## YVFe2 [P4/mmm, No. 123]
r²SCAN results
magnetisation μ0M: 0.48 T
spin polarization ratio at the Fermi level: -45 %

## Sr4F9 [I4/mmm]
r²SCAN results
magnetisation μ0M: 0.059 T

## Li2CaMnCl6 [R3]
r²SCAN+U results
magnetisation μ0M: 0.27 T

## ordered K1.5Na0.5PuO3 [C2/c, No. 15]
r²SCAN results
magnetisation μ0M: 0.47 T

## Pd12Pt5Au [C2/m, No. 12]
r²SCAN results
magnetisation μ0M: 0.29 T
spin polarization ratio at the Fermi level: -48 %

## Ba2Sr2Cu3CoO12 [Pm]
r²SCAN results
magnetisation μ0M: 0.20 T
spin polarization ratio at the Fermi level: -45 %

## La2AlGe2 [C2/c, No. 15]
r²SCAN results
magnetisation μ0M: 0.064 T
spin polarization ratio at the Fermi level: 10 %

## Ba2Nb15O32 [R-3, No. 148]
r²SCAN results
magnetisation μ0M: 0.018 T
spin polarization ratio at the Fermi level: 64 %

## Ni14AlSb [P4/mmm, No. 123]
r²SCAN results
magnetisation μ0M: 0.50 T
spin polarization ratio at the Fermi level: -78 %

## Na3Ca2TeO6 [C2/m, No. 12]
r²SCAN results
magnetisation μ0M: 0.065 T
spin polarization ratio at the Fermi level: 64 %

## 2H-Gd2Co7
r²SCAN results
magnetisation μ0M: 0.38 T
spin polarization ratio at the Fermi level: 68 %
experiment: Gd2Co7 (phase not stated): saturation moment per atom = 0.267 μB

## ScNi12 [I4/mmm, No. 139]
r²SCAN results
magnetisation μ0M: 0.55 T
spin polarization ratio at the Fermi level: -76 %

## RbMnVCl6 [C2, No. 5]
r²SCAN+U+rVV10 results
magnetisation μ0M: 0.32 T

## Na5CrBr8 [Cmmm]
r²SCAN+U+rVV10 results
magnetisation μ0M: 0.090 T

## CeScSi [I4/mmm, No. 139]
r²SCAN results
magnetisation μ0M: 0.32 T
spin polarization ratio at the Fermi level: 83 %

## BaMg3Pd [Pm-3m, No. 221]
r²SCAN results
magnetisation μ0M: 0.041 T
spin polarization ratio at the Fermi level: 30 %

## NiPd3Zn [C2/m, No. 12]
r²SCAN results
magnetisation μ0M: 0.21 T
spin polarization ratio at the Fermi level: -38 %

## Li2AmO3 [Cmmm, No. 65]
r²SCAN results
magnetisation μ0M: 0.80 T
spin polarization ratio at the Fermi level: 100 %

## KEu(SO4)F [P-1, No. 2]
r²SCAN results
magnetisation μ0M: 0.67 T

## LaNi4Ag [F-43m]
r²SCAN results
magnetisation μ0M: 0.19 T
spin polarization ratio at the Fermi level: -60 %

## Ba2InReO6 [Fm-3m, No. 225]
r²SCAN results
magnetisation μ0M: 0.17 T
spin polarization ratio at the Fermi level: 100 %

## NbFe3 [R-3m, No. 166]
r²SCAN results
magnetisation μ0M: 1.34 T
spin polarization ratio at the Fermi level: -7 %

## K2(AsF6)F2 [C2/m, No. 12]
r²SCAN results
magnetisation μ0M: 0.062 T

## Rb4ScNp3S8 [R-3m, No. 166]
r²SCAN+rVV10 results
magnetisation μ0M: 0.32 T

## LaMgCo [P-1, No. 2]
r²SCAN results
magnetisation μ0M: 0.18 T
spin polarization ratio at the Fermi level: 6 %

## Ba3Ga2NbO9 [P-3m1]
r²SCAN results
magnetisation μ0M: 0.060 T
spin polarization ratio at the Fermi level: -100 %

## Ba20Ru11IrO48 [Pm, No. 6]
r²SCAN results
magnetisation μ0M: 0.009 T

## Yb(HF)(BF4)2F [P2_1/m, No. 11]
r²SCAN results
magnetisation μ0M: 0.077 T

## Cs2NaMnO4 [P2_1/m, No. 11]
r²SCAN+U results
magnetisation μ0M: 0.15 T

## NaMgZn2F8 [C2/m]
r²SCAN results
magnetisation μ0M: 0.083 T
spin polarization ratio at the Fermi level: -100 %

## Ac2CuRuO6 [I4/m, No. 87]
r²SCAN results
magnetisation μ0M: 0.27 T
spin polarization ratio at the Fermi level: -100 %

## Fr2ThF7 [C2/c, No. 15]
r²SCAN results
magnetisation μ0M: 0.058 T